## 4H-SiC (space group P63mc), Al on Si's site next to a vacancy of C, on the hexagonal site of Si and the quasi-cubic site of C, net spin 0 μB at charge -1 and 1 μB at charge -2, in a metastable form at charge -1
DFT (r2SCAN) results
remark: the spin is unsure
ΔQ (-1/-2): 1.82 amu^½ Å
max. atomic displacement, -1/-2: 0.21 Å

## wurtzite AlN, Sb_N center, N↑ − N↓ equivalent to 3 μB at q = +3 and 2 μB at q = +2
DFT (r2SCAN) results
remark: the spin is unsure
ΔQ (+3/+2): 1.42 amu^½ Å
max. atomic displacement, +3/+2: 0.09 Å

## monoclinic HfO2 (space group P21/c), Zr on Hf's site next to Zr on Hf's site, net spin 0 μB at charge 0 and 1 μB at charge -1
HISS results
ΔQ (0/-1): 1.99 amu^½ Å
max. atomic displacement, 0/-1: 0.18 Å

## substitutional Si on the C site near the SiO₂/4H-SiC(11̄00) interface, distance to interface 2: 2.1 Å, within 4H-SiC, site coordination: 4 Si
hybrid DFT (HSE06) results
remark: one site in one model; includes a wider rearrangement of the stack; its depth differs with its charge; this method missed its lab check; includes rebonding
ΔQ (+2/0): 25.1 amu^½ Å

## cubic O₃Y₂, Hf_Y center, at the Y site with 6 O neighbors (average distance 2.28 Å), spin moment 0 μB in the +1 charge state and 1 μB in the 0 charge state, with the +1 charge state in a metastable structure
DD-r2SCAN results
ΔQ (+1/0): 2.85 amu^½ Å
max. atomic displacement, +1/0: 0.14 Å

## zinc-blende GaAs (space group F-43m), Ag on Ga's site, net spin 1 μB at charge -1 and 0 μB at charge -2
DFT (r2SCAN) results
ΔQ (-1/-2): 1.81 amu^½ Å
max. atomic displacement, -1/-2: 0.06 Å

## sapphire (Al₂O₃), Hᵢ–Ga_Al pair, net spin moment: 0 μB for charge +1, 1 μB for charge 0, metastable defect configuration for charge 0
hybrid DFT (HSE06) results
remark: one charge is never the lowest (negative U)
ΔQ (+1/0): 2.36 amu^½ Å
max. atomic displacement, +1/0: 0.51 Å

## MgO (space group Fm3̄m, no. 225), Pt_Mg center, N↑ − N↓ equivalent to 1 μB at q = -1 and 0 μB at q = -2
HISS results
ΔQ (-1/-2): 12.59 amu^½ Å
max. atomic displacement, -1/-2: 0.84 Å

## interstitial H near the interface of SiO2 on relaxed Si0.25Ge0.75(001), 0.6 Å from interface 2 inside Si₀.₂₅Ge₀.₇₅, charge-dependent bonding: 2 Si at +1, 1 Si at -1
hybrid DFT (HSE06) results
remark: one site in one model; a metastable level; its rebonding leaves an atom further out short of a bond; this method missed its lab check; includes rebonding
ΔQ (+1/0): 8.7 amu^½ Å

## diamond-cubic Ge (space group Fd3̄m, no. 227), S_Ge–B_Ge pair, N↑ − N↓ equivalent to 0 μB at q = +1 and 1 μB at q = 0
HISS results
ΔQ (+1/0): 3.84 amu^½ Å
max. atomic displacement, +1/0: 0.31 Å

## alpha-quartz O₂Si (space group P3₂21, no. 154), V_O–C_O pair, N↑ − N↓ equivalent to 1 μB at q = +1 and 2 μB at q = 0
hybrid DFT (HSE06) results
remark: the spin is unsure
ΔQ (+1/0): 3.62 amu^½ Å
max. atomic displacement, +1/0: 0.59 Å

## beta-Si3N4 (space group P63/m), P on Si's site next to interstitial O, net spin 0 μB at charge +1 and 1 μB at charge 0, in a metastable form at charge +1
HISS results
remark: it has rearranged away from the named sites; the pair isn't bound at some charges
ΔQ (+1/0): 4.05 amu^½ Å
max. atomic displacement, +1/0: 0.75 Å

## interstitial H near the interface of ZrO₂/SiO₂ on Si(001), 2.4 Å into a-ZrO₂ from interface 2 (first SiO₂-ZrO₂ interface), bonded to 1 O for q = +1, to 2 Zr for q = -1
hybrid DFT (HSE06) results
remark: one site in one model; one charge is only metastable; the H stays a proton, with its electrons on the stack's own atoms; not converged with the cell's size; this method missed its lab check; includes rebonding
ΔQ (+1/0): 7.5 amu^½ Å

## rhombohedral AlLaO₃, N_O center, net spin moment: 1 μB for charge +2, 2 μB for charge +1, metastable defect configuration for charge +1
HISS results
remark: one charge is never the lowest (negative U)
ΔQ (+2/+1): 4.62 amu^½ Å
max. atomic displacement, +2/+1: 0.43 Å

## diamond cubic Si (space group Fd-3m), As on Si's site next to interstitial Si, net spin 1 μB at charge 0 and 0 μB at charge -1
DFT (r2SCAN) results
remark: it has rearranged away from the named sites
ΔQ (0/-1): 5.61 amu^½ Å
max. atomic displacement, 0/-1: 0.61 Å

## α-GaN, Taᵢ center, net spin moment: 1 μB for charge +4, 0 μB for charge +3, metastable defect configuration for charge +3
DFT (r2SCAN) results
remark: the same atoms are lower as another defect
ΔQ (+4/+3): 7.72 amu^½ Å
max. atomic displacement, +4/+3: 0.44 Å